Computed values

Na2BaPbO4 (I-42m) / DFT-r2SCAN / largest longitudinal component of the piezoelectric stress tensor in any direction: 1.24 C/m² / unsigned hydrostatic piezo coefficient dh: 0.0 pC/N / square of the maximum thickness-mode electromechanical coupling factor: 14.6 % / peak electromechanical coupling k² of the shear thickness mode: 70.3 % / highest e31,f under substrate clamping: 3.25 C/m² / largest energy harvesting figure of merit e31,f²/ε: 57.6 GPa
Ga2AlAsTe3 (Cm) / r2SCAN+rVV10 and r2SCAN / largest longitudinal component of the piezoelectric stress tensor in any direction: 0.25 C/m² / longitudinal d_max: 3.3 pC/N / highest piezoelectric d constant for shear deformation: 5.7 pC/N / unsigned hydrostatic piezo coefficient dh: 3.7 pC/N / effective g33 along the optimum direction: 31.0 mV m/N / square of the maximum thickness-mode electromechanical coupling factor: 0.7 %